DFT results

Within DFT-PBEsol, InB3N2P2 in P3m1, #156 is found to have a mass density of 4.431 g cm⁻³, a ⟨dNN⟩ of 1.831 Å, an a of 3.122 Å, a unit-cell parameter c of 10.53 Å and a mean distance between the indium site and the 4 closest atoms of 2.095 Å.
When SrZrO3 (Pnma) is measured, the density is 5.48 g/cm³. Within DFT-PBEsol, SrZrO3 in Cmcm, #63 is found to have a mass density of 5.477 g cm⁻³, a ⟨dNN⟩ of 2.186 Å, an a of 8.140 Å, a lattice constant b of 8.238 Å, a unit-cell parameter c of 8.205 Å and a shortest distance between zirconium and a neighbouring atom of 2.087 Å.
Within DFT-PBE, LaLuAl2O6 in P4/mmm, #123 is found to have a mass density of 7.284 g cm⁻³, a ⟨dNN⟩ of 2.018 Å, an a of 3.754 Å, a unit-cell parameter c of 7.503 Å and a mean distance between the lutetium site and the 12 closest atoms of 2.624 Å.
Within DFT-PBE, GeCO4 in C2 is found to have a mass density of 2.842 g cm⁻³, a ⟨dNN⟩ of 1.471 Å, an a of 9.139 Å, a lattice constant b of 5.424 Å, a unit-cell parameter c of 7.022 Å and a ∠(a, c) of the conventional cell of 93.68 °.
Within DFT-PBEsol, GdGaO3 in R3c, #161 is found to have a mass density of 8.120 g cm⁻³, a ⟨dNN⟩ of 2.013 Å, an a of 5.447 Å, a unit-cell parameter c of 13.13 Å and a mean distance between the gadolinium site and the 6 closest atoms of 2.380 Å.
ordered In0.6Ga0.4N in R-3m, #166 was studied in DFT-PBE, where its mass density equals 7.838 g cm⁻³, its ⟨dNN⟩ equals 2.256 Å, its a equals 3.210 Å, its unit-cell parameter c equals 39.46 Å and its mean distance between the indium site and the 6 closest atoms equals 2.320 Å.
K2TaNbSe6 in Pmm2, #25 was studied in DFT-PBE, where its mass density equals 4.682 g cm⁻³, its ⟨dNN⟩ equals 2.659 Å, its a equals 4.969 Å, its lattice constant b equals 9.870 Å, its unit-cell parameter c equals 5.972 Å and its mean first-shell distance ⟨R⟩ for the Se site equals 2.515 Å.
Within DFT-PBEsol, CoPtPdNi in Pmmm, #47 is found to have a mass density of 13.64 g cm⁻³, a ⟨dNN⟩ of 2.597 Å, an a of 3.586 Å, a lattice constant b of 3.759 Å, a unit-cell parameter c of 3.786 Å and a mean distance between the cobalt site and the 12 closest atoms of 2.624 Å.
ScCd2NbO6 in P4/mmm, #123 was studied in DFT-PBEsol, where its mass density equals 6.000 g cm⁻³, its ⟨dNN⟩ equals 2.091 Å, its a equals 3.976 Å, its unit-cell parameter c equals 8.031 Å and its mean distance between the niobium site and the 6 closest atoms equals 1.975 Å.
AuBiCl4 in C2/m, #12 was studied in PBE+D3(BJ), where its mass density equals 5.274 g cm⁻³, its ⟨dNN⟩ equals 2.695 Å, its a equals 11.90 Å, its lattice constant b equals 3.998 Å, its unit-cell parameter c equals 7.270 Å and its ∠(a, c) of the conventional cell equals 94.22 °.
Within DFT-PBEsol, PbCd5Se5Te in Cm, #8 is found to have a mass density of 5.945 g cm⁻³, a ⟨dNN⟩ of 2.667 Å, an a of 14.94 Å, a lattice constant b of 4.406 Å, a unit-cell parameter c of 12.62 Å and a ∠(a, c) of the conventional cell of 119.7 °.
Within DFT-PBE, ZnIn2GeO6 in P-6m2, #187 is found to have a mass density of 6.169 g cm⁻³, a ⟨dNN⟩ of 1.981 Å, an a of 3.424 Å, a unit-cell parameter c of 12.29 Å and a mean distance between the germanium site and the 5 closest atoms of 1.909 Å.
Within DFT-PBEsol, WS3 in P4/nmm is found to have a mass density of 3.991 g cm⁻³, a ⟨dNN⟩ of 2.211 Å, an a of 6.312 Å, a unit-cell parameter c of 5.849 Å and a mean first-shell distance ⟨R⟩ for the S site of 2.267 Å.
Within DFT (r2SCAN), Y2SbTe2S in P-3m1 is found to have a mass density of 5.757 g cm⁻³, a ⟨dNN⟩ of 2.986 Å, an a of 3.993 Å, a unit-cell parameter c of 12.26 Å and a mean distance between the yttrium site and the 6 closest atoms of 2.913 Å.
Within DFT-PBE, ZrWO5 in I4mm, #107 is found to have a mass density of 4.268 g cm⁻³, a ⟨dNN⟩ of 1.878 Å, an a of 5.328 Å, a unit-cell parameter c of 9.734 Å and a mean distance between the zirconium site and the 5 closest atoms of 2.031 Å.
ordered Mg0.2Cd0.8O in R3m, #160 was studied in DFT-PBE, where its mass density equals 5.730 g cm⁻³, its ⟨dNN⟩ equals 2.154 Å, its a equals 3.547 Å, its unit-cell parameter c equals 44.21 Å and its mean distance between the cadmium site and the 4 closest atoms equals 2.214 Å.
half-Heusler ScPdSb (+0.75% biaxial strain parallel to (110)) was studied in DFT-PBEsol, where its mass density equals 7.219 g cm⁻³, its ⟨dNN⟩ equals 2.724 Å, its shortest Sc nearest-neighbour distance equals 2.723 Å, its maximum first-shell bond length around scandium equals 2.742 Å and its lattice strain Δd/d0 of the (110) planes equals -0.609 %.
Within DFT-PBEsol, Ag2HgSn in F-43m, #216 is found to have a mass density of 10.98 g cm⁻³, a ⟨dNN⟩ of 2.973 Å, an a of 6.865 Å and a mean distance between the silver site and the 8 closest atoms of 2.973 Å.
Within DFT-PBEsol, RuBiFe2O6 in R3, #146 (remark: doubtful) is found to have a mass density of 7.615 g cm⁻³, a ⟨dNN⟩ of 1.978 Å, an a of 5.285 Å, a unit-cell parameter c of 14.01 Å and a mean distance between the ruthenium site and the 6 closest atoms of 2.019 Å.
Co2PdNiP2 in P-62m, #189 was studied in DFT-PBE, where its mass density equals 8.080 g cm⁻³, its ⟨dNN⟩ equals 2.282 Å, its a equals 6.136 Å, its unit-cell parameter c equals 6.521 Å and its mean distance between the palladium site and the 12 closest atoms equals 2.642 Å.
Within DFT (r2SCAN), ordered Pd2Ge0.5Si0.5 in P-6m2, #187 is found to have a mass density of 10.01 g cm⁻³, a ⟨dNN⟩ of 2.553 Å, an a of 4.224 Å, a unit-cell parameter c of 5.648 Å and a mean first-shell distance ⟨R⟩ for the Pd site of 2.774 Å.
In experiments on HfAl3 (I4/mmm), a = 3.893, c = 8.925 Å (D022). D022 HfAl3 was studied in DFT-PBE, where its mass density equals 6.189 g cm⁻³, its ⟨dNN⟩ equals 2.794 Å, its a equals 3.952 Å, its unit-cell parameter c equals 8.914 Å and its mean distance between the hafnium site and the 12 closest atoms equals 2.917 Å.
Within DFT-PBEsol, AgCuAuSn in F-43m, #216 is found to have a mass density of 11.84 g cm⁻³, a ⟨dNN⟩ of 2.810 Å, an a of 6.489 Å and a mean distance between the gold site and the 8 closest atoms of 2.810 Å.
Within DFT-PBEsol, Y4P2O3 in P-6m2, #187 is found to have a mass density of 4.834 g cm⁻³, a ⟨dNN⟩ of 2.400 Å, an a of 7.104 Å, a unit-cell parameter c of 3.659 Å and a mean first-shell distance ⟨R⟩ for the Y site of 2.356 Å.
Experimentally, Pd2Ge (Fe2P type, P-62m) has a density of 10.69 g/cm³ (X-ray density). Pd2Ge in Pnma, #62 was studied in DFT-PBEsol, where its mass density equals 10.63 g cm⁻³, its ⟨dNN⟩ equals 2.450 Å, its a equals 6.373 Å, its lattice constant b equals 3.730 Å, its unit-cell parameter c equals 7.503 Å and its mean distance between the palladium site and the 13 closest atoms equals 2.864 Å.
Within DFT-PBE, TaVS5 in Pm, #6 is found to have a mass density of 4.191 g cm⁻³, a ⟨dNN⟩ of 2.325 Å, an a of 4.632 Å, a lattice constant b of 4.434 Å, a unit-cell parameter c of 7.608 Å and a ∠(a, c) of the conventional cell of 96.00 °.
Within DFT (r2SCAN), orthorhombic ZnSiN2 in Pna21, #33 (under 5 GPa) is found to have a mass density of 5.019 g cm⁻³, a ⟨dNN⟩ of 1.800 Å and a shortest distance between zinc and a neighbouring atom of 2.011 Å.
Mn2CoPd in P4/mmm was studied in DFT (r2SCAN), where its mass density equals 8.518 g cm⁻³, its ⟨dNN⟩ equals 2.552 Å, its a equals 2.956 Å, its unit-cell parameter c equals 6.139 Å and its mean distance between the palladium site and the 8 closest atoms equals 2.685 Å.
Within PBE+D3(BJ), ordered SnS0.4Se1.6 in P-3m1, #164 is found to have a mass density of 5.748 g cm⁻³, a ⟨dNN⟩ of 2.692 Å, an a of 3.800 Å and a mean distance between the tin site and the 6 closest atoms of 2.697 Å.
In experiments on SnS (orthorhombic, Pnma), the density is 5.2 g/cm³. Within DFT-PBEsol, SnS in P-6m2, #187 is found to have a mass density of 5.389 g cm⁻³, a ⟨dNN⟩ of 2.879 Å, an a of 3.778 Å, a unit-cell parameter c of 3.759 Å and a mean distance between the tin site and the 6 closest atoms of 2.879 Å.
ZrPtSi2 in Pmma, #51 was studied in DFT (r2SCAN), where its mass density equals 8.568 g cm⁻³, its ⟨dNN⟩ equals 2.551 Å, its a equals 7.317 Å, its lattice constant b equals 3.660 Å, its unit-cell parameter c equals 4.958 Å and its mean distance between the zirconium site and the 10 closest atoms equals 2.890 Å.
CdCoF4 in Cmmm was studied in DFT-PBEsol, where its mass density equals 5.160 g cm⁻³, its ⟨dNN⟩ equals 2.055 Å, its a equals 6.919 Å, its lattice constant b equals 6.935 Å, its unit-cell parameter c equals 3.318 Å and its mean distance between the cadmium site and the 6 closest atoms equals 2.219 Å.